C₄H₂B₃N₃ (R3m)
functional: r²SCAN+rVV10
elastic shear modulus: 97 GPa
elastic modulus (E): 235 GPa

Cs2NaLi3Bi2 (R3m)
functional: r²SCAN+rVV10
elastic shear modulus: 8 GPa
elastic modulus (E): 18 GPa

Gd₂Bi₄O₉ (I4/m)
functional: r²SCAN
elastic shear modulus: 26 GPa
elastic modulus (E): 66 GPa

Sr3Ca3CuNi4O15 (C2)
functional: r²SCAN
elastic shear modulus: 50 GPa
elastic modulus (E): 131 GPa

zinc silicon diphosphide (Pna2₁)
functional: r²SCAN
elastic shear modulus: 58 GPa
elastic modulus (E): 145 GPa

Rh₂Ge₃Te₃ (Cc)
functional: r²SCAN+rVV10
elastic shear modulus: 43 GPa
elastic modulus (E): 112 GPa

Ca₇Cu₁₆NiO₃₂ (P2)
functional: r²SCAN+U
elastic shear modulus: 59 GPa
elastic modulus (E): 154 GPa

Cu₂HgGeTeSe₃ (Cm)
functional: r²SCAN+rVV10
elastic shear modulus: 23 GPa
elastic modulus (E): 62 GPa

CsSc4As2Te3 (P-6m2)
functional: r²SCAN
elastic shear modulus: 34 GPa
elastic modulus (E): 85 GPa

Ac₈Mg₇Ir₄ (P-3)
functional: r²SCAN+rVV10
elastic shear modulus: 11 GPa
elastic modulus (E): 31 GPa

lanthanum magnesium borate (P2₁/c)
functional: r²SCAN
elastic shear modulus: 80 GPa
elastic modulus (E): 204 GPa

yttrium metaborate (P-1)
functional: r²SCAN+rVV10
elastic shear modulus: 50 GPa
elastic modulus (E): 131 GPa

Zr₂CuAs (P2₁/m)
functional: r²SCAN
elastic shear modulus: 82 GPa
elastic modulus (E): 205 GPa

Tl₂Ti₅O₁₁ (P2₁/m)
functional: r²SCAN+U
elastic shear modulus: 18 GPa
elastic modulus (E): 46 GPa

Ni₁₂Si₃Sb (Im-3m)
functional: GGA-PBEsol
elastic shear modulus: 105 GPa
elastic modulus (E): 273 GPa

CaAl2O4 (Pmmn)
functional: r²SCAN
elastic shear modulus: 84 GPa
elastic modulus (E): 213 GPa